Calculated properties

[HSE06-D3(BJ)//r²SCAN+rVV10] a-SiO2 with 4.1 F/nm², reaction RuO4 → RuO4 (which only trades O with the surface, and is left with no bond to it), slab cell with a surface area of 1.45 nm² (remark: r2SCAN+rVV10 missed its lab check on barriers; one patch of a glass that a learned potential made; the slab has a lower form): energy barrier with respect to the adsorbed state = 2.67 eV, ΔETS (vs. separated reactants) = 2.06 eV
[RPBE//r²SCAN+rVV10] (2×1)-reconstructed Si(100) surface with each dimer atom capped by a single F, etch step (*Si)2(*SiF)Si• + CH2F2(g) → (*Si)2(*SiF)SiF + CH2F(g) (the dangling bond taking F from CH2F2), 1.18 nm² slab model (remark: r2SCAN+rVV10 missed its lab check on barriers; semilocal DFT tends to lower or remove radicals' barriers): reaction barrier measured from the adsorbed initial state = 0.81 eV, transition state energy ETS referenced to the free reactants = 0.90 eV, reverse barrier from the adsorbed products = 1.17 eV, maximum energy increase from any state to any later state along the reaction path, counting desorption = 0.90 eV